1. surface reaction MoO2I2_ads → MoOI2_ads + O_ads on Mo(321) with 12.6 × 10¹⁴ cm⁻² of preadsorbed NH, periodic surface cell of 1.11 square nanometres: optB88-vdW//rev-vdW-DF2 (remark: the same calculation in rev-vdW-DF2 missed its lab check on clean surfaces' barriers; it may split as it lands; the barrier may be too high, as the path starts above the reactants' lowest state; the layer rearranges into a higher form than its reference, and a lower one may exist) intrinsic activation energy of the surface step, from the adsorbed reactant 1.10 eV